r²SCAN run on Rh8CuNi in P4/mmm, at 8 GPa finished: density of states within about 0.2 eV of the Fermi level = 1.261 states/eV per atom
HSE06 run on Ni2In3 in P-3m1 finished: density of states within about 0.2 eV of the Fermi level = 0.260 states/eV per atom
r²SCAN run on V2RuPt3Si4 in P-4m2, at 15 GPa finished: density of states within about 0.2 eV of the Fermi level = 0.421 states/eV per atom, spin polarisation near the Fermi level = -16.34 %, largest spin moment on one atom = 1.602 μB
HISS run on FePdS2 in P-6m2 finished: density of states within about 0.2 eV of the Fermi level = 0.289 states/eV per atom, spin polarisation near the Fermi level = 66.14 %, largest spin moment on one atom = 3.250 μB